First-principles data

In₃PtPd₂ in P3̄m1, trigonal
functional: rev-vdW-DF2
formation energy: -0.41 eV per atom

SnMoGe2 in Pmc21
functional: AM05
formation energy: 0.26 eV per atom

InRh₂Fe in Fm3̄m, cubic
functional: r²SCAN
formation energy: -0.36 eV per atom

Ru₂MnV in P4/mmm, tetragonal
functional: HSE06
formation energy: -0.33 eV per atom

trigonal ZrLi₂F₆
functional: PBEsol
formation energy: -3.44 eV per atom

Be₄Na₄AsP₃ in I4mm, tetragonal
functional: AM05
remark: doubtful: it includes the strain energy of another functional's geometry
formation energy: -0.40 eV per atom

AlLuO₃ in R32, rhombohedral
functional: optB88-vdW
remark: doubtful: it includes the strain energy of another functional's geometry
formation energy: -3.47 eV per atom

GaAs
functional: r²SCAN
formation energy: -0.46 eV per atom
experiment: formation enthalpy = -71 kJ/mol (298 K)

In5N2PSbAs in Cm
functional: PET-MAD-S 1.6 (machine-learned potential)
formation energy: -0.07 eV per atom

Zn₄TiHf in Pmmm, orthorhombic
functional: HSE06
formation energy: -0.18 eV per atom

AuMgSb in F4̄3m, cubic
functional: r²SCAN
formation energy: -0.48 eV per atom

W2Mo2Ir3Pt in Cmm2
functional: r²SCAN
formation energy: -0.33 eV per atom

AuRbF₄ in Immm, orthorhombic
functional: r²SCAN
formation energy: -1.95 eV per atom

GaCuTa₄ in I422, tetragonal
functional: r²SCAN
formation energy: -0.15 eV per atom

GaAl3P2Sb2 in R3m
functional: PBEsol
formation energy: -0.23 eV per atom

Ge₅S₂Te₃ in Cm, monoclinic
functional: PET-OMat-S (machine-learned potential)
formation energy: -0.13 eV per atom

Mg₄CdSe₄Te in Imm2, orthorhombic
functional: PET-OMat-S (machine-learned potential)
formation energy: -1.06 eV per atom

GaInAl₂AsSb₃ in Amm2, orthorhombic
functional: PBEsol
formation energy: -0.11 eV per atom

CuLa₃ in P4/mmm, tetragonal
functional: LDA
remark: doubtful: it includes the strain energy of another functional's geometry
formation energy: 0.02 eV per atom

Fe4As3PTe4 in P1
functional: r²SCAN
formation energy: -0.14 eV per atom

Ga₃CdIn₂Zn₂Sr₂ in C2, monoclinic
functional: PET-OMat-S (machine-learned potential)
formation energy: -0.32 eV per atom

IrScLiSb in F4̄3m, cubic
functional: MS2
formation energy: -0.83 eV per atom

Zn₂CdBe₂Te₅ in I4̄m2, tetragonal
functional: r2SCAN+D4
formation energy: -0.48 eV per atom

Ca2CdO3 in Immm
functional: PBEsol
formation energy: -2.40 eV per atom